Computed values

r2SCAN run on AgCu2Sn (space group Amm2) finished: formation energy from the elements = 0.10 eV atom⁻¹